HSE06 predicts that BeZnSn2As4 (I-4) has a calculated band gap of 1.15 eV. r2SCAN+rVV10 gives ZnBe3Te4 (No. 215) (temperature: 300) a c-axis κ_lat at 300 K from first-principles Boltzmann transport (r²SCAN) of 26.03 W m⁻¹ K⁻¹. r²SCAN gives ReGa2Ge (No. 136) a shear modulus μ of 71 GPa and an elastic modulus of 182 GPa. r2SCANh predicts that NaTaNb2O5F6 (No. 15) has a static dielectric constant of 17.2. r²SCAN predicts that C15 GdFe2 (No. 227) has a largest atomic magnetic moment of 7.62 μ_B, a μ_0M of 0.78 T, an abs((N_↑ − N_↓)/(N_↑ + N_↓)) at E_F of 60 % and an energetic preference for ferromagnetism over the lowest-lying alternative ordering of -206 meV per magnetic atom. In the lab, it shows a saturation magnetisation of 0.76 T (MgCu2 type, 0 K). AMSET (on r2SCAN's bands) gives NaSbTeO6 (No. 150) (wavelength: 248, thickness: 2000, diameter: 80, bias: 5, gap: HSE06, bands: semilocal) an electron mobility in the photodiode of 99.2 cm² V⁻¹ s⁻¹ and a hole drift mobility in the photodiode of 1.7 cm² V⁻¹ s⁻¹. r2SCAN+rVV10 gives Tl2BaSnTe4 (Pnma) a ρ_calc of 6.43 g/cm³, an energy relative to competing phases of 79 meV atom⁻¹ and a cohesive energy of the solid of 3.24 eV per atom. r2SCAN+DMFT at 600 K with no U on the anions, paramagnetic, at long wavelengths predicts that VO (Pmmn) (double counting: following, bands: r2scan, kelvin: 600, wavelength: 633) has a DMFT refractive index n in the long-wavelength limit of 2.31. r²SCAN gives the (102) surface of CdGaAlSiAs4 (I-4) a surface energy of 0.72 J m-2. perturbation theory (r2SCAN+U) gives Ni2In2O7 (No. 227) (temperature: 900, bands: hse06, carriers: electrons, doping: 19) a high-frequency dielectric constant ε_∞ used in the AMSET calculation of 10.1. r2SCAN+rVV10, without spin-orbit coupling, over all directions predicts that LuCuZn2Te4 (No. 160) has an electron band mass of 0.48 mₑ. r2SCAN+U predicts that Ca4CrV3O12 (No. 2) has an average volume per atom of 10.7 A^3/atom. HSE06 gives In6WO12 (R-3) an E_form of -1.72 eV per atom. r²SCAN predicts that YGeAsO6 (P-31c) has a magnetic moment of 0.00 μB per atom. r²SCAN gives Ca2TiNbO6 (R3) a ρ_calc of 4.14 g/cm³, an energy relative to competing phases of 97 meV atom⁻¹ and a cohesive energy of the solid of 6.42 eV per atom. phonons alone in r2SCAN, at 300 K gives ZrNi2Al4Si (No. 139) (spin-orbit: if heavy) an intrinsic (phonon-limited) resistivity ρ_e-ph at T = 300 K (r²SCAN plus SOC correction, if any) of 16.37 μΩ cm and an electron mean free path λ at 300 K (r2SCAN, with any SOC correction) of 10.3 nm.